According to rev-vdW-DF2, ZrMo2O8 (P-3m1) (+2% uniaxial strain along [11-20], other dimensions held) has an E$_{strained}$ − E$_{unstrained}$ of 1.832 meV/atom and a uniaxial stress (tension positive) of 2.237 GPa.

At the EAM (force field) level, Ti4Al3 (P6/mmm) (+1% uniaxial strain along [11-20]) (remark: doubtful: it relaxed to a cell whose proportions differ from the given one's by over 8%) shows an E$_{strained}$ − E$_{unstrained}$ of 0.725 meV/atom and a uniaxial stress (tension positive) of 1.384 GPa.

At the PET-OMat-S (machine-learned potential) level, Fe$_{3}$Ni$_{7}$ (C2/m) (+4.5% biaxial strain in the (001) plane, other dimensions held) shows an E$_{strained}$ − E$_{unstrained}$ of 52.47 meV/atom and an avg. in-plane stress (+ = tension) of 15.35 GPa.

At the optB88-vdW level, Cu$_{2}$GaAlO$_{4}$ (P$\bar{3}$m1) (+1.6% biaxial strain in the (0001) plane) shows an E$_{strained}$ − E$_{unstrained}$ of 4.680 meV/atom and an avg. in-plane stress (+ = tension) of 4.614 GPa.

At the DFT (PBEsol) level, K$_{3}$SbO$_{4}$ (P$\bar{4}$3n) (-4.5% biaxial strain in the (001) plane, other dimensions held) (remark: doubtful: two programs disagree under PBEsol) shows an E$_{strained}$ − E$_{unstrained}$ of 25.80 meV/atom.

At the MACE-MPA-0 (machine-learned potential) level, Hf$_{2}$MoWO$_{10}$ (Pm) (-0.5% biaxial strain in the (001) plane) shows an E$_{strained}$ − E$_{unstrained}$ of 0.663 meV/atom and an avg. in-plane stress (+ = tension) of -1.603 GPa.

According to r2SCAN meta-GGA, Li$_{6}$TaBiO$_{8}$ (Fmm2) (-1% uniaxial strain along [010]) has an E$_{strained}$ − E$_{unstrained}$ of 0.453 meV/atom and a uniaxial stress (tension positive) of -1.495 GPa.

According to r2SCAN meta-GGA, MnCo$_{3}$ (P6$_{3}$/mmc) (-1% biaxial strain in the (0001) plane) (remark: doubtful) has an E$_{strained}$ − E$_{unstrained}$ of 3.436 meV/atom and an avg. in-plane stress (+ = tension) of -4.189 GPa.

At the PET-OMat-S+D3(BJ) (machine-learned potential) level, Cd$_{3}$Hg$_{2}$ZnTe$_{6}$ (P3m1) (+1.6% biaxial strain in the (0001) plane) shows an E$_{strained}$ − E$_{unstrained}$ of 3.596 meV/atom and an avg. in-plane stress (+ = tension) of 1.075 GPa.

According to r2SCAN meta-GGA, In$_{3}$B$_{2}$SbAs$_{4}$ (Imm2) (-1.2% uniaxial strain along [100]) (remark: doubtful) has an E$_{strained}$ − E$_{unstrained}$ of 0.595 meV/atom.

According to MACE-MPA-0 (machine-learned potential), V$_{2}$Ru$_{4}$ZnSi (P4/nmm) (+3% biaxial strain in the (100) plane) has an E$_{strained}$ − E$_{unstrained}$ of 27.17 meV/atom and an avg. in-plane stress (+ = tension) of 9.960 GPa.

At the DFT (PBEsol) level, SnGeSeTe (R3m) (+1% biaxial strain in the (10-10) plane) shows an E$_{strained}$ − E$_{unstrained}$ of 1.227 meV/atom and an avg. in-plane stress (+ = tension) of 0.764 GPa.

According to PET-MAD-S 1.6 (machine-learned potential), zinc-blende BeTe (+2.4% uniaxial strain along [110], other dimensions held) has an E$_{strained}$ − E$_{unstrained}$ of 4.502 meV/atom and a uniaxial stress (tension positive) of 2.556 GPa.

According to SevenNet-0 (machine-learned potential), CrRh$_{3}$ (Pm$\bar{3}$m) (+3.6% uniaxial strain along [111]) has an E$_{strained}$ − E$_{unstrained}$ of 13.90 meV/atom and a uniaxial stress (tension positive) of 8.854 GPa.

According to r2SCAN meta-GGA, a sheet of PbFI (+2% uniaxial strain in its plane, at right angles to a shortest lattice vector) has an E$_{strained}$ − E$_{unstrained}$ of 1.345 meV/atom and a uniaxial stress (tension positive) of 0.910 N/m.

At the MACE-MPA-0 (machine-learned potential) level, TiNi$_{2}$Al (Fm$\bar{3}$m) (+1.6% biaxial strain in the (001) plane, other dimensions held) shows an E$_{strained}$ − E$_{unstrained}$ of 6.309 meV/atom and an avg. in-plane stress (+ = tension) of 4.764 GPa.

At the MACE-MPA-0 (machine-learned potential) level, MgSc$_{2}$N (P6$_{3}$/mmc) (-3% biaxial strain in the (0001) plane) shows an E$_{strained}$ − E$_{unstrained}$ of 20.56 meV/atom and an avg. in-plane stress (+ = tension) of -6.355 GPa.

According to CHGNet 0.3.0+D3(BJ) (machine-learned potential), SeO$_{2}$ (Pmc2$_{1}$) (-2% biaxial strain in the (010) plane) (remark: doubtful: it relaxed to a cell whose proportions differ from the given one's by over 8%) has an E$_{strained}$ − E$_{unstrained}$ of 2.053 meV/atom and an avg. in-plane stress (+ = tension) of -1.364 GPa.

According to PET-MAD-S 1.6 (machine-learned potential), MgLaIrGe$_{2}$ (I$\bar{4}$m2) (+3.6% uniaxial strain along [001]) has an E$_{strained}$ − E$_{unstrained}$ of 4.753 meV/atom and a uniaxial stress (tension positive) of 2.252 GPa.

At the MACE-MPA-0 (machine-learned potential) level, Ta$_{3}$B$_{2}$ (P4/mbm) (+1.5% uniaxial strain along [100]) shows an E$_{strained}$ − E$_{unstrained}$ of 3.916 meV/atom and a uniaxial stress (tension positive) of 6.519 GPa.

According to SevenNet-0 (machine-learned potential), Sc$_{2}$OS$_{2}$ (P4/nmm) (+2.4% biaxial strain in the (001) plane) has an E$_{strained}$ − E$_{unstrained}$ of 11.14 meV/atom and an avg. in-plane stress (+ = tension) of 4.108 GPa.

According to PET-OMat-S (machine-learned potential), Cs$_{3}$RbRhO$_{4}$ (Cm) (+1.8% shear strain between [010] and [100]) has an E$_{strained}$ − E$_{unstrained}$ of 0.154 meV/atom and a shearing stress of 0.114 GPa.

At the PET-OMAD-S (machine-learned potential) level, 1T-PdSe$_{2}$ (P$\bar{3}$m1) (+3.6% shear strain between [0001] and [1-100]) (remark: doubtful: it relaxed to a cell whose proportions differ from the given one's by over 8%) shows an E$_{strained}$ − E$_{unstrained}$ of 1.350 meV/atom and a shearing stress of 0.678 GPa.

At the PET-OMAD-S (machine-learned potential) level, MoCr4Al (F-43m) (+1.5% uniaxial strain along [110], other dimensions held) shows an E$_{strained}$ − E$_{unstrained}$ of 2.688 meV/atom and a uniaxial stress (tension positive) of 4.666 GPa.